Relaxed structures from a DFT study of the ligand transfer F* + Si(CH3)4 → CH3* + SiF(CH3)3, which hands CH3 to a top Ga atom (originally bonded to 3 N and 3 F) on GaN(0001), with three F for every four top Ga atoms

They can include metastable forms and reference structures, such as a clean host or a free molecule. Learned potentials proposed many of the starting structures, and made any amorphous part.

A slab (C4F12Ga64H24N64Si), relaxed in r2SCAN+rVV10 with the first 76 atoms held:
169
Lattice="12.7081 0 0 -6.3541 11.0056 0 0 0 27.5" pbc="T T F"
H 1.577 0.924 6
H 4.777 0.924 6
H 7.931 0.924 6
H 11.131 0.924 6
H 0 3.655 6
H 6.354 3.655 6
H -1.6 6.427 6
H 1.6 6.427 6
H 4.754 6.427 6
H 7.954 6.427 6
H -3.177 9.158 6
H 3.177 9.158 6
N 1.592 0.915 7.02
N 4.763 0.915 7.02
N 7.946 0.915 7.02
N 11.117 0.915 7.02
N 0 3.672 7.02
N 3.177 3.668 6.953
N 6.354 3.672 7.02
N 9.531 3.668 6.953
N -1.585 6.418 7.02
N 1.586 6.418 7.02
N 4.769 6.418 7.02
N 7.94 6.418 7.02
N -3.177 9.175 7.02
N 0 9.171 6.953
N 3.177 9.175 7.02
N 6.354 9.171 6.953
Ga 0 1.834 7.64
Ga 6.354 1.834 7.64
Ga 3.177 1.913 7.603
Ga 9.531 1.913 7.603
Ga -1.657 4.546 7.603
Ga 1.657 4.546 7.603
Ga 4.697 4.546 7.603
Ga 8.011 4.546 7.603
Ga -3.177 7.337 7.64
Ga 3.177 7.337 7.64
Ga 0 7.416 7.603
Ga 6.354 7.416 7.603
Ga -4.834 10.049 7.603
Ga -1.52 10.049 7.603
Ga 1.52 10.049 7.603
Ga 4.834 10.049 7.603
N 0 1.834 9.559
N 3.177 1.834 9.559
N 6.354 1.834 9.559
N 9.531 1.834 9.559
N -1.589 4.586 9.559
N 1.589 4.586 9.559
N 4.766 4.586 9.559
N 7.943 4.586 9.559
N -3.177 7.337 9.559
N 0 7.337 9.559
N 3.177 7.337 9.559
N 6.354 7.337 9.559
N -4.766 10.088 9.559
N -1.589 10.088 9.559
N 1.589 10.088 9.559
N 4.766 10.088 9.559
Ga 1.589 0.917 10.197
Ga 4.766 0.917 10.197
Ga 7.943 0.917 10.197
Ga 11.12 0.917 10.197
Ga 0 3.668 10.197
Ga 3.177 3.668 10.197
Ga 6.354 3.668 10.197
Ga 9.531 3.668 10.197
Ga -1.589 6.42 10.197
Ga 1.588 6.42 10.197
Ga 4.765 6.42 10.197
Ga 7.943 6.42 10.197
Ga -3.177 9.171 10.197
Ga 0 9.171 10.197
Ga 3.177 9.171 10.197
Ga 6.354 9.171 10.197
N 1.592 0.928 12.144
N 4.751 0.929 12.133
N 11.108 0.926 12.148
N 6.362 3.682 12.139
N -1.587 6.415 12.142
N 1.614 6.401 12.122
N 4.767 6.424 12.143
N 7.939 6.435 12.149
N -3.168 9.152 12.094
N 0.019 9.169 12.111
N 3.167 9.165 12.136
N 6.325 9.179 12.123
N 7.94 0.911 12.154
N 3.185 3.64 12.164
N -0.008 3.656 12.16
N 9.534 3.694 12.172
Ga 0.027 7.332 12.724
Ga -4.762 10.071 12.691
Ga -1.581 10.08 12.702
Ga -0.007 1.815 12.826
Ga 6.34 1.846 12.756
Ga 9.526 1.856 12.8
Ga -1.575 4.596 12.84
Ga 1.593 4.572 12.783
Ga 4.765 4.592 12.789
Ga 7.938 4.61 12.827
Ga -3.175 7.343 12.782
Ga 3.181 7.343 12.814
Ga 6.347 7.358 12.798
Ga 1.592 10.064 12.807
Ga 4.735 10.093 12.806
Ga 3.173 1.811 12.851
N 0.077 7.344 14.629
N -4.728 10.013 14.569
N -1.584 10.062 14.582
N 6.318 1.853 14.685
N 1.609 4.557 14.723
N 4.758 4.591 14.735
N 3.178 7.344 14.738
N -3.159 7.361 14.73
N 4.714 10.09 14.74
N 0.002 1.782 14.771
N 9.484 1.869 14.764
N -1.548 4.641 14.846
N 7.918 4.645 14.791
N 6.34 7.4 14.757
N 1.564 10.054 14.788
N 3.176 1.775 14.918
Ga 7.879 0.9 15.183
Ga 3.185 3.661 15.318
Ga 1.613 6.407 15.325
Ga -1.522 6.557 15.29
Ga -3.136 9.216 15.316
Ga -0.087 9.157 15.335
Ga 6.363 9.276 15.263
Ga 1.547 0.731 15.412
Ga 4.822 0.79 15.397
Ga 11.094 0.901 15.437
Ga 0.04 3.631 15.405
Ga 6.34 3.676 15.367
Ga 9.52 3.715 15.435
Ga 4.76 6.446 15.363
Ga 7.937 6.494 15.403
Ga 3.176 9.147 15.576
F -1.307 8.167 16.613
F 6.045 0.066 16.682
F -3.203 10.558 16.669
F -5.971 10.652 16.669
F 10.653 0.968 17.141
F 0.408 3.31 17.107
F 6.108 3.304 17.086
F 1.252 6.388 17.064
F 4.802 6.452 17.127
F 8.048 7.105 17.066
F 9.47 3.912 17.178
F 3.211 3.972 17.228
C 3.099 9.138 17.521
H 2.472 8.314 17.865
H 4.099 9.001 17.937
H 2.713 10.087 17.892
H 2.702 1.309 18.517
H 4.467 1.563 18.479
Si 3.286 3.681 18.941
C 3.535 1.851 18.972
H 5.644 4.391 19.073
H 1.431 5.247 19.197
H 0.854 3.591 19.389
H 4.544 5.726 19.437
C 1.677 4.267 19.612
C 4.711 4.656 19.568
H 3.605 1.506 20.007
H 4.812 4.454 20.639
H 1.771 4.372 20.696

A slab (CF11Ga64H15N64), relaxed in r2SCAN+rVV10 with the first 76 atoms held:
155
Lattice="12.7081 0 0 -6.3541 11.0056 0 0 0 27.5" pbc="T T F"
H 1.577 0.924 6
H 4.777 0.924 6
H 7.931 0.924 6
H 11.131 0.924 6
H 0 3.655 6
H 6.354 3.655 6
H -1.6 6.427 6
H 1.6 6.427 6
H 4.754 6.427 6
H 7.954 6.427 6
H -3.177 9.158 6
H 3.177 9.158 6
N 1.592 0.915 7.02
N 4.763 0.915 7.02
N 7.946 0.915 7.02
N 11.117 0.915 7.02
N 0 3.672 7.02
N 3.177 3.668 6.953
N 6.354 3.672 7.02
N 9.531 3.668 6.953
N -1.585 6.418 7.02
N 1.586 6.418 7.02
N 4.769 6.418 7.02
N 7.94 6.418 7.02
N -3.177 9.175 7.02
N 0 9.171 6.953
N 3.177 9.175 7.02
N 6.354 9.171 6.953
Ga 0 1.834 7.64
Ga 6.354 1.834 7.64
Ga 3.177 1.913 7.603
Ga 9.531 1.913 7.603
Ga -1.657 4.546 7.603
Ga 1.657 4.546 7.603
Ga 4.697 4.546 7.603
Ga 8.011 4.546 7.603
Ga -3.177 7.337 7.64
Ga 3.177 7.337 7.64
Ga 0 7.416 7.603
Ga 6.354 7.416 7.603
Ga -4.834 10.049 7.603
Ga -1.52 10.049 7.603
Ga 1.52 10.049 7.603
Ga 4.834 10.049 7.603
N 0 1.834 9.559
N 3.177 1.834 9.559
N 6.354 1.834 9.559
N 9.531 1.834 9.559
N -1.589 4.586 9.559
N 1.589 4.586 9.559
N 4.766 4.586 9.559
N 7.943 4.586 9.559
N -3.177 7.337 9.559
N 0 7.337 9.559
N 3.177 7.337 9.559
N 6.354 7.337 9.559
N -4.766 10.088 9.559
N -1.589 10.088 9.559
N 1.589 10.088 9.559
N 4.766 10.088 9.559
Ga 1.589 0.917 10.197
Ga 4.766 0.917 10.197
Ga 7.943 0.917 10.197
Ga 11.12 0.917 10.197
Ga 0 3.668 10.197
Ga 3.177 3.668 10.197
Ga 6.354 3.668 10.197
Ga 9.531 3.668 10.197
Ga -1.589 6.42 10.197
Ga 1.588 6.42 10.197
Ga 4.765 6.42 10.197
Ga 7.943 6.42 10.197
Ga -3.177 9.171 10.197
Ga 0 9.171 10.197
Ga 3.177 9.171 10.197
Ga 6.354 9.171 10.197
N 1.59 0.911 12.135
N 4.755 0.91 12.129
N 3.182 3.643 12.142
N -0.007 3.653 12.148
N -1.56 6.406 12.139
N 1.604 6.443 12.118
N 7.919 6.417 12.136
N -3.173 9.134 12.083
N 0.018 9.182 12.115
N 3.192 9.174 12.137
N 6.333 9.18 12.13
N 7.941 0.935 12.16
N 11.113 0.931 12.161
N 6.346 3.67 12.166
N 9.536 3.706 12.189
N 4.753 6.41 12.152
Ga 1.593 4.602 12.707
Ga -3.173 7.314 12.73
Ga -4.746 10.059 12.726
Ga -1.605 10.061 12.719
Ga 0.013 1.815 12.819
Ga 3.173 1.806 12.814
Ga 6.319 1.832 12.791
Ga 9.535 1.869 12.81
Ga 4.744 4.581 12.822
Ga 7.923 4.603 12.845
Ga 0.02 7.361 12.761
Ga 3.183 7.355 12.821
Ga 6.332 7.356 12.783
Ga 1.609 10.078 12.771
Ga 4.758 10.099 12.833
Ga -1.558 4.595 12.853
N 1.605 4.646 14.606
N -3.157 7.257 14.623
N -4.683 9.999 14.603
N -1.643 9.994 14.598
N 0.052 7.412 14.699
N 6.302 7.387 14.735
N 1.614 10.083 14.72
N 0.049 1.799 14.774
N 3.184 1.776 14.793
N 6.279 1.804 14.754
N 9.498 1.895 14.793
N 4.69 4.56 14.803
N 7.885 4.641 14.829
N 3.177 7.367 14.759
N 4.766 10.109 14.785
N -1.486 4.616 14.89
Ga 7.897 0.912 15.148
Ga 0.163 3.628 15.337
Ga 3.058 3.612 15.288
Ga 1.597 6.446 15.314
Ga -1.536 6.546 15.325
Ga 7.925 6.547 15.307
Ga -0.049 9.259 15.308
Ga 6.43 9.261 15.332
Ga 1.617 0.736 15.433
Ga 4.73 0.717 15.408
Ga 11.141 0.931 15.443
Ga 6.295 3.653 15.422
Ga 4.739 6.43 15.381
Ga -3.166 9.07 15.421
Ga 9.535 3.743 15.469
Ga 3.192 9.179 15.559
F -4.595 8.022 16.631
F -1.702 8.018 16.637
F -0.238 10.734 16.643
F -3.099 10.867 16.627
F 1.624 3.145 16.666
F -5.934 10.707 16.687
F 1.18 6.177 17.022
F 10.909 1.382 17.135
F 6.119 3.326 17.147
F 4.903 6.47 17.137
F 9.503 4.248 17.16
C 3.053 9.256 17.5
H 2.116 8.807 17.839
H 3.1 10.289 17.853
H 3.866 8.694 17.962
